Computed values

| crystal | symmetry | system | method | remark | result | measured |
|---|---|---|---|---|---|---|
| AlAs2Ga3P2 | P3m1, trigonal | - | GGA-PBEsol | doubtful | average high-frequency dielectric constant 10.95; directionally averaged long-wavelength refractive index 3.309 | - |
| BaBr3H3O3Sr2 | R3, rhombohedral | - | GGA-PBEsol | - | average high-frequency dielectric constant 3.289; directionally averaged long-wavelength refractive index 1.814; birefringence (ne − no) -0.048 | - |
| PSbSiZn | Cc, monoclinic | biaxial ε∥ = +1.5%, (001) plane | GGA-PBEsol | doubtful | average high-frequency dielectric constant 14.48; directionally averaged long-wavelength refractive index 3.805 | - |
| Bi3InO12Sb4 | P1, triclinic | - | r²SCAN | - | average high-frequency dielectric constant 4.896; directionally averaged long-wavelength refractive index 2.213 | - |
| Al5AsPSb3 | Imm2, orthorhombic | P = 2 GPa | r²SCAN | doubtful | average high-frequency dielectric constant 9.300; directionally averaged long-wavelength refractive index 3.050 | - |
| GaSScSe2TeZn | P1, triclinic | - | GGA-PBEsol | - | average high-frequency dielectric constant 7.528; directionally averaged long-wavelength refractive index 2.744 | - |
| IrLiSnTi | F-43m, cubic | - | r²SCAN | - | average high-frequency dielectric constant 17.77; directionally averaged long-wavelength refractive index 4.215; birefringence (ne − no) 0.000 | - |
| Ge2O8TiZr | I-4, tetragonal | - | r²SCAN+D3(BJ)-ATM | - | average high-frequency dielectric constant 5.264; directionally averaged long-wavelength refractive index 2.294; birefringence (ne − no) -0.092 | - |
| CaO3Ti | R-3, rhombohedral | - | r²SCAN | - | average high-frequency dielectric constant 4.358; directionally averaged long-wavelength refractive index 2.087; birefringence (ne − no) -0.225 | CaO3Ti (Pnma): electronic permittivity 6 (300 K); CaO3Ti (perovskite, Pnma): refractive index 2.34 (at 589 nm); CaO3Ti (perovskite, orthorhombic, Pnma): size of the birefringence 0.002 (single crystal, at 589 nm) |
| BrCs2I3Mg | Immm, orthorhombic | - | GGA-PBEsol | - | average high-frequency dielectric constant 3.457; directionally averaged long-wavelength refractive index 1.859 | - |
| AlHg2KS4 | I222, orthorhombic | - | r²SCAN | - | average high-frequency dielectric constant 4.894; directionally averaged long-wavelength refractive index 2.212 | - |
| GaIrSrTi | F-43m, cubic | - | BLYP | doubtful | average high-frequency dielectric constant 36.22; directionally averaged long-wavelength refractive index 6.019 | - |
| KCN | Pnma | - | r²SCAN | - | average high-frequency dielectric constant 1.543; directionally averaged long-wavelength refractive index 1.242 | KCN (cubic, Fm-3m): refractive index 1.41 (at 589 nm) |
| AlGa3GeO8 | Cm, monoclinic | - | GGA-PBEsol | - | average high-frequency dielectric constant 3.788; directionally averaged long-wavelength refractive index 1.946 | - |
| Bi2S3Te | P1, triclinic | - | GGA-PBEsol | doubtful | average high-frequency dielectric constant 14.27; directionally averaged long-wavelength refractive index 3.778 | - |
| Cl6InK2Li | P-3m1, trigonal | - | r²SCAN+D3(BJ)-ATM | - | average high-frequency dielectric constant 2.692; directionally averaged long-wavelength refractive index 1.641; birefringence (ne − no) 0.002 | - |
| AgHg2I5 | P1, triclinic | - | r²SCAN | - | average high-frequency dielectric constant 4.731; directionally averaged long-wavelength refractive index 2.175 | - |
| La2O6ScY | R3, rhombohedral | - | r²SCAN | - | average high-frequency dielectric constant 4.227; directionally averaged long-wavelength refractive index 2.056; birefringence (ne − no) -0.047 | - |
| Al2InN3 | P3m1, trigonal | biaxial ε∥ = +0.75%, (10-10) plane | r²SCAN+D4 | - | average high-frequency dielectric constant 5.177; directionally averaged long-wavelength refractive index 2.275 | - |
| Sr3Sc2O5S | P4/mmm | +1.5% biaxial strain in the (001) plane | r²SCAN | - | average high-frequency dielectric constant 4.203; directionally averaged long-wavelength refractive index 2.050; birefringence (ne − no) -0.008 | - |
| As2Mg3PRbZn | Pmm2, orthorhombic | - | GGA-PBEsol | doubtful | average high-frequency dielectric constant 8.353; directionally averaged long-wavelength refractive index 2.890 | - |
| Na6OSe2 | P-3m1, trigonal | at the lattice parameters of Na6OTe2 | GGA-PBEsol | doubtful | average high-frequency dielectric constant 4.794; directionally averaged long-wavelength refractive index 2.190 | - |
| AlCu2GaSTe3 | P1, triclinic | - | r²SCAN+D3(BJ)-ATM | doubtful | average high-frequency dielectric constant 9.360; directionally averaged long-wavelength refractive index 3.059 | - |
| AlGa2InP4 | Cm, monoclinic | - | r²SCAN | doubtful | average high-frequency dielectric constant 10.74; directionally averaged long-wavelength refractive index 3.277 | - |